Calculated properties

| crystal | symmetry | case | theory | refractive index n at 589 nm with electron-hole interaction | expt. |
|---|---|---|---|---|---|
| CdZn3S4 | Amm2 | on the lattice of MgZn3S4 | HSE06+BSE | 2.671 | - |
| aluminum nitride (AlN) | R3m | - | HSE06+BSE | 2.170 | AlN (P63mc): refractive index = 2.15 (at 413.3 nm) |
| BaHCl₂ | P2/m | - | HSE06+BSE | 1.894 | - |
| hafnium oxide (HfO₂) | P4₂/nmc | - | HSE06+BSE | 2.249 | HfO2 (phase not stated): refractive index = 2.122 (at 589 nm) |
| ZrCaGe₂O₇ | C2 | - | HSE06+BSE | 1.962 | - |
| rhombohedral AlBiO₃ | - | (112̄0) biaxial strain, ε = +2.4% | HSE06+BSE | 2.481 | - |
| BiGaTeO6 | P312 | - | HSE06+BSE | 2.288 | - |
| YOBr | P4/nmm | in the unit cell of LaOBr | G0W0+BSE | 2.142 | - |
| Mg₃SSe₂ | Immm | - | HSE06+BSE | 2.671 | - |
| Ca4ZnO5 | I4 | +5.4% shear strain between [001] and [110] | HSE06+BSE | 2.050 | - |
| BaSrCd2O2S2 | P3m1 | - | HSE06+BSE | 2.500 | - |
| LuScGe2O7 | C2 | - | HSE06+BSE | 1.957 | - |
| Ga2O3 | R-3 | - | G0W0+BSE | 2.007 | Ga2O3 (C2/m): refractive index = 1.93 |
| CdSiO₃ | R3̄ | - | G0W0+BSE | 1.900 | CdSiO3 (orthorhombic): refractive index = 1.739 (at 589 nm) |
| TeSeO₆ | R3̄ | +1.2% strain applied along the [0001] axis | G0W0+BSE | 2.351 | - |
| BeAg2IBr3 | Cm | - | HSE06+BSE | 2.093 | - |
| perovskite GaYO₃ | Pnma | - | HSE06+BSE | 2.120 | - |
| scandium indium aluminum nitride (ScInAlN₃) | P3m1 | - | G0W0+BSE | 2.852 | - |
| cesium lithium selenide (CsLiSe) | P4/nmm | - | HSE06+BSE | 2.305 | - |
| strontium magnesium sulfide (SrMg₂S₃) | P3̄m1 | - | HSE06+BSE | 2.469 | - |
| CdZnAl3InO8 | Cm | - | HSE06+BSE | 1.948 | - |
| NaRbH₂Cl₄ | I422 | - | HSE06+BSE | 1.811 | - |
| KGaSe2 | I4/mcm | - | HSE06+BSE | 2.565 | - |
| cubic Li₃Sb | - | (001) biaxial strain, ε = +2% | G0W0+BSE | 3.767 | - |
| ScYGeO₅ | C2/c | - | HSE06+BSE | 2.055 | - |
| thiogallate-type Al₂CdSe₄ | - | - | HSE06+BSE | 2.721 | - |
| zinc-blende BeSe | F-43m | +1% biaxial strain in the (001) plane, other dimensions held | HSE06+BSE | 2.636 | - |
| GaSiO₃ | P3̄1m | [0001]–[112̄0] shear strain: +2.25% | HSE06+BSE | 1.939 | - |
| PbSn₃Cl₄I₄ | P1 | - | HSE06+BSE | 2.766 | - |
| HZnOF | Pnma | [100]–[010] shear strain: +1.5% | HSE06+BSE | 1.723 | - |
| Si₃Ge₃N₈ | R3̄m | - | HSE06+BSE | 2.365 | - |
| Al₃PAs₂ | P3m1 | - | HSE06+BSE | 3.267 | - |